## Li11TiP5 (Cm)
DFT-r2SCAN results
mean atomic volume: 15.3 Å3/atom

## Sr3AuPO2 (P3m1)
DFT-r2SCAN results
formation energy: -2.07 eV per atom

## Co7H (R-3m), (0001) surface plane, terminated at a different atomic plane
DFT-r2SCAN results
E_surf: 1.32 J m-2

## V2Ni (I4/mmm)
DFT-r2SCAN results
total magnetic moment per atom: 0.00 μB per atom

## UReO6 (P212121)
r²SCAN+rVV10 results
largest site-resolved magnetic moment: 0.73 μB
saturation magnetisation μ_0M_s: 0.00 T
energy gain of the FM state over the most stable alternative spin configuration: -2 meV per magnetic atom

## KNa2NiO2 (I4/mmm)
DFT-HSE06 results
calculated E_gap: 2.96 eV

## In2HfO5 (Pnma)
DFT-r2SCAN results
mean atomic volume: 12.8 Å3/atom

## Co2HfSnO6 (R3)
r²SCAN+U+rVV10 results
mean atomic volume: 11.4 Å3/atom

## NiPd5 (P-6m2)
DFT-r2SCAN results
remark: the magnetic order is undecided
largest site-resolved magnetic moment: 1.16 μB
saturation magnetisation μ_0M_s: 0.38 T
absolute value of the spin polarization at EF: 72 %

## Li2Ca2NdLuF12 (P3)
r²SCAN0 results
remark: 4f moments left out
total magnetic moment per atom: 0.00 μB per atom

## Ba2Ru2ZnSb4 (P-1)
DFT-r2SCAN results
mean atomic volume: 28.2 Å3/atom

## MgZn4VO6 (C2/m), start: HSE06
G0W0 from HSE06 results
HSE06+G0W0 band gap: 1.75 eV
spin-conserving Eg^dir (G0W0/HSE06): 1.78 eV
energy separation between spin-up and spin-down conduction band minima from one-shot GW on HSE06: 0.00 eV
exchange splitting of the valence band maximum from G0W0 on top of HSE06: 0.00 eV

## Y2HfSi (Pbcm)
DFT-r2SCAN results
remark: the magnetic order is undecided
largest site-resolved magnetic moment: 0.41 μB
saturation magnetisation μ_0M_s: 0.07 T
absolute value of the spin polarization at EF: 4 %
energy gain of the FM state over the most stable alternative spin configuration: 1 meV per magnetic atom

## CaCu3MnTc3O12 (R-3)
r²SCAN+U+rVV10 results
modulus of rigidity: 102 GPa
modulus of elasticity: 265 GPa

## Na2Sr2Ti9V2TcO28 (R-3)
r²SCAN+U results
total magnetic moment per atom: 0.00 μB per atom

## BiIr2O7 (P2/c)
r²SCAN+rVV10 results
theoretical density: 10.27 g/cm³
formation energy with respect to competing phases: 42 meV per atom
E_coh: 4.69 eV per atom
D(EF): 0.52 per eV per atom

## YReNSeF2 (R-3m)
r²SCAN+rVV10 results
total magnetic moment per atom: 0.00 μB per atom

## SrBiCoSbO6 (P21)
r²SCAN+U results
theoretical density: 7.36 g/cm³
formation energy with respect to competing phases: 23 meV per atom

## CuMn2O3 (Cm)
DFT-HSE06 results
calculated direct gap Eg^dir: 2.23 eV
theoretical density: 5.01 g/cm³
formation energy with respect to competing phases: 69 meV per atom

## Ti9N (C2/m)
DFT-r2SCAN results
total magnetic moment per atom: 0.00 μB per atom

## Ti3N (Cmmm)
DFT-r2SCAN results
total magnetic moment per atom: 0.00 μB per atom

## MoFe3Al6Si2 (R-3m)
DFT-r2SCAN results
modulus of rigidity: 72.3 GPa
modulus of elasticity: 183 GPa

## FeAsTe (P21/c)
DFT-PBEsol results
theoretical density: 8.23 g/cm³
formation energy with respect to competing phases: -39 meV per atom
observed: density = 7.98 g/cm³ (arsenopyrite type, 298 K, X-ray density)

## La4AsO2 (Cmcm)
r²SCAN+rVV10 results
remark: the magnetic order is undecided
largest site-resolved magnetic moment: 0.07 μB
saturation magnetisation μ_0M_s: 0.05 T
absolute value of the spin polarization at EF: 11 %